DFT results

crystal  case  theory  remark  Bader net atomic charge on the reacting Ga atom, transition state [e]  Bader net atomic charge on the reacting N atom, transition state [e]  Bader net atomic charge on the reacting S atom, transition state [e]  Bader net atomic charge on the reacting H atom, transition state [e]
GaN(10-10), with one NH2 on each top Ga and one H on each top N  reaction NH2* + H2S → SH* + NH3 (surface group's replacement), 0.99 nm² cell  r²SCAN+rVV10  the saddle covers only a later part of the step  1.65  -1.12  -0.52  0.40